{"formula": "Ni2ZnAl", "sg": "Fm-3m", "xc": "DFT-r2SCAN", "ΔH_f [eV per atom]": -0.46}
{"formula": "Lu2Si2O7", "sg": "Fd-3m", "xc": "DFT-r2SCAN", "ΔH_f [eV per atom]": -3.37}
{"formula": "LaBO3", "sg": "Pnma", "xc": "DFT-r2SCAN", "ΔH_f [eV per atom]": -3.34}
{"formula": "gamma-AgI", "measured": "formation enthalpy -14.91 kcal/mol (zinc blende (γ))", "xc": "r²SCAN+rVV10", "ΔH_f [eV per atom]": -0.24}
{"formula": "YAl2C2", "sg": "P-3m1", "xc": "DFT-r2SCAN", "ΔH_f [eV per atom]": -0.42}
{"formula": "TeO3", "sg": "R-3c", "measured": "formation enthalpy -348 kJ/mol (298 K)", "xc": "DFT-r2SCAN", "ΔH_f [eV per atom]": -0.93}
{"formula": "K2InSb2", "sg": "Cmcm", "xc": "r²SCAN+rVV10", "ΔH_f [eV per atom]": -0.50}
{"formula": "Ta2O3(C2O4)2", "sg": "C2/m", "xc": "r²SCAN+rVV10", "ΔH_f [eV per atom]": -1.89}
{"formula": "Cd2B2O5", "sg": "P-1", "xc": "DFT-r2SCAN", "ΔH_f [eV per atom]": -2.06}
{"formula": "NaAlSeS", "sg": "C2/c", "xc": "DFT-r2SCAN", "ΔH_f [eV per atom]": -1.31}
{"formula": "KAu2", "sg": "P6/mmm", "xc": "DFT-r2SCAN", "ΔH_f [eV per atom]": -0.25}
{"formula": "Sr(SCN)2", "sg": "C2/c", "xc": "DFT-r2SCAN", "ΔH_f [eV per atom]": -0.56}